one-shot HSE06 on r²SCAN+rVV10 orbitals and geometries run on freestanding (011)-oriented monoclinic ZrO2 (P21/c) thin film with a thickness of 8 cation layers, after adsorption of 3 HF per 38 Å² on each of the two surfaces (remark: not checked against measurements; sensitive to the arrangement of H; the k-mesh can miss a band edge) finished: electron affinity E_vac − EC (bulk EC, avg. of both faces) = 3.26 eV
HSE06 on r²SCAN+rVV10 geometries run on unsupported (111) nanosheet comprising 3 cationic layers of orthorhombic Pca21-Hf0.5Zr0.5O2, 4 H2O adsorbed for every 45 Å² of each face, alternately stacked Hf and Zr planes, polar direction parallel to c (remark: not checked against measurements; some molecules are loosely bound and turn easily; sensitive to the arrangement of H; the k-mesh can miss a band edge) finished: E_vac − E_CBM(bulk) at the positive polar face = 0.53 eV, electron affinity E_vac − EC (bulk EC, surface with negative bound polarization charge) = 3.01 eV
HSE06 on r²SCAN+rVV10 geometries run on unsupported (011) nanosheet comprising 8 cationic layers of orthorhombic Pca21-HfO2, polar axis ∥ c, 1 O removed and 1 NH put in instead at each surface of a 37 Å² cell (remark: not checked against measurements; it may have no barrier to the lower form; sensitive to the arrangement of H; only metastable; the k-mesh can miss a band edge) finished: E_vac − E_CBM(bulk) at the positive polar face = 0.01 eV, electron affinity E_vac − EC (bulk EC, surface with negative bound polarization charge) = 1.38 eV